First-principles data

Calculations on a free-standing 2D crystal of Bi2Sb2SeS2Te3 with GGA-PBE yield a mean nearest-neighbour distance of 2.839 angstrom, a thickness t measured between outermost atomic centres of 7.394 angstrom, an a of 4.219 angstrom, a unit cell dimension b of 7.297 angstrom, a mean Se–neighbor distance (3 nearest neighbors) of 3.082 angstrom and a mean S–neighbor distance (3 nearest neighbors) of 2.735 angstrom.
Calculations on Ga2SbBi (R3m, #160) with GGA-PBE (remark: doubtful) yield an electronic DOS in a window of about ±0.2 eV centered on the Fermi energy of 0.063 states/eV per atom.
Calculations on the (100) surface of Ag2Se (Cmcm) (6.8 Å film) with LDA yield a mean nearest-neighbour distance of 2.523 angstrom, a film thickness measured between the outermost atomic centers of 5.121 angstrom and a shortest nearest-neighbor distance of 2.485 angstrom.
With r²SCAN, we obtain for the (100) surface of Cu2TlTe2 (I4/mmm) (5.9 Å film) an electron work function of 4.99 eV.
With rev-vdW-DF2, we obtain for BiSbSeTe2 (P21/m, #11) (remark: doubtful: it includes the strain energy of another functional's geometry) a heat of formation of -0.23 eV per atom.
With GGA-PBEsol, we obtain for a neutral Zr vacancy (site 1 of 2) in HfZr2TiO8 (Pm) (24-atom cell) an average outward breathing displacement of the defect's nearest neighbours of 0.227 angstrom and a largest displacement of a host atom of 1.371 angstrom.
With GGA-PBEsol, we obtain for B2 FeRh (Pm-3m, #221) (remark: doubtful) an electronic DOS in a window of about ±0.2 eV centered on the Fermi energy of 0.935 states/eV per atom.
Calculations on β-CoAl with GGA-PBEsol (remark: doubtful) yield an electronic DOS in a window of about ±0.4 eV centered on the Fermi energy of 0.428 states/eV per atom.
With GGA-PBE, we obtain for the (100) surface of LaIrSi3 (I4mm) (6.4 Å film) an electron work function of 4.12 eV.
Calculations on N substituting for O in NaO4I (C2/c) (1 in 16) with SevenNet-l3i5 (machine-learned potential) yield a substitution energy E_sub of 4.05 eV.
Calculations on the (001) surface of CrF2 (P21/c) (7.1 Å film) with CHGNet 0.3.0 (machine-learned potential) yield an E_surf of 0.53 J m-2.
With LDA, we obtain for W3MoTe3Se5 (Pm, #6) an electronic DOS in a window of about ±0.4 eV centered on the Fermi energy of 0.288 states/eV per atom.
With GGA-PBE, we obtain for spinel Ge3N4 an average high-frequency dielectric constant of 7.079.
Calculations on NaCl-type YBi with LDA (VWN) yield an electronic DOS in a window of about ±0.2 eV centered on the Fermi energy of 0.153 states/eV per atom and a mean Fermi speed of 6.941 10⁵ m/s.
As measured, AlN (F-43m) has a band gap of 5.4 eV (zincblende, 0 K). With HSE06, we obtain for AlN (F-43m) a calculated E_gap of 4.56 eV.
Calculations on the (001) face of ZrTi4N5 (Immm, #71) (15.2 Å film) with SevenNet-l3i5 (machine-learned potential) yield an E_surf of 2.54 J m-2.